DFT results

| Compound | Symmetry | Theory | Average Bader volume per Ca atom [Å³] | Average Bader volume per La atom [Å³] | Average Bader volume per In atom [Å³] |
|---|---|---|---|---|---|
| CaLa12In3 | P4/mmm | r²SCAN | 19.7 | 33.7 | 41.2 |